Calculations on an In atom (bonded to 6 O at 2.12 to 2.42 Å) in a-InGaZnO4 (sample 3, generated by quenching, no defect introduced) with r2SCAN (remark: such values missed their lab check, which had only other elements; a learned potential made the glass) yield a QCC C_Q for In-115 of 92 MHz and an EFG asymmetry parameter η of 0.75.